Calculated properties

- amorphous Ga2O3, Ga atom (with a share of the trapped electrons; neighbours O at 1.87, 1.91 and 1.91 Å; nearest metal Ga at 2.49 Å; 1.65 Å from the defect) at an O vacancy holding one H (charge -1; as H on metal; the missing O was bonded to 3 Ga; nearest metals Ga at 1.4 Å, Ga at 1.7 Å, Ga at 2.1 Å, Ga at 3.1 Å and Ga at 3.5 Å): HSE06 ΔSCF on r2SCAN geometries (remark: not checked against measurements; a learned potential made the glass; metals trap two of the electrons; without the cell's charged background, about 0.2 eV higher per unit of positive charge) EB(Ga 2p) − ⟨EB(Ga 2p, defect-free film)⟩ -0.71 eV
- wurtzite GaN (P63mc), S on N's site next to Zn on Ga's site, charge 0, atom: Ga with 3 N at 1.92 Å and 1 S at 2.23 Å, 2.2 Å from the defect: PBEsol ΔSCF on r2SCAN geometries (remark: such values missed their lab check, which had only other elements) change in gallium 2p binding energy from its perfect-crystal value 0.30 eV
- amorphous gallium-zinc oxide (1:1 Ga:Zn), Ga atom (neighbours O at 1.80, 1.87 and 1.94 Å; H at 1.61 Å; nearest metal Ga at 3.19 Å; 1.61 Å from the defect) at an O vacancy holding two H (charge +2; as one H on metal and a hydroxyl; the missing O was bonded to 2 Ga and 1 Zn; nearest metals Ga at 1.8 Å, Zn at 2.2 Å, Ga at 2.9 Å, Zn at 3.1 Å and Ga at 3.2 Å): LAK ΔSCF on r2SCAN geometries (remark: not checked against measurements; a learned potential made the glass; without the cell's charged background, about 0.2 eV higher per unit of positive charge) EB(Ga 2p) − ⟨EB(Ga 2p, defect-free film)⟩ 0.50 eV
- amorphous mixed oxide of indium, gallium and zinc in the atomic proportions 2:3:1, Ga atom (with a share of the trapped electrons; neighbours O at 1.87, 1.87 and 1.88 Å; nearest metal In at 2.66 Å; 1.64 Å from the defect) at an O vacancy (charge 0; the missing O was bonded to 2 In and 2 Ga; nearest metals Ga at 1.6 Å, In at 1.8 Å, In at 2.5 Å, Ga at 2.8 Å and Zn at 2.9 Å): LAK ΔSCF on r2SCAN geometries (remark: not checked against measurements; a learned potential made the glass) EB(Ga 2p) − ⟨EB(Ga 2p, defect-free film)⟩ -0.27 eV
- a-InGaZnO₄ model prepared by cooling at 3 K/ps, Ga atom (with a share of the trapped electrons; neighbours O at 1.83, 1.84 and 1.93 Å; nearest metal Ga at 2.35 Å; 1.66 Å from the defect) at an O vacancy holding one H (charge -1; as H on metal; the missing O was bonded to 3 Ga; nearest metals Ga at 1.7 Å, Ga at 2.0 Å, Ga at 2.2 Å, Ga at 3.0 Å and Zn at 3.3 Å): r2SCAN ΔSCF (remark: not checked against measurements; a learned potential made the glass; metals trap two of the electrons, and in HSE06 such forms are almost never as stable as charge +1; without the cell's charged background, about 0.2 eV higher per unit of positive charge) EB(Ga 2p) − ⟨EB(Ga 2p, defect-free film)⟩ -0.46 eV